- Zn4S3Se (space group Cm): optB88-vdW computed band gap 1.58 eV
- tetragonal NbAgGa<sub>2</sub> (space group No. 123), Al substituting for Ga, 1 in 16: DFT (r2SCAN) lattice constant a 4.134 Å, lattice constant c 3.784 Å, mean distance from the doped site to its 12 nearest neighbours 2.835 Å, change in volume per atom -0.010 %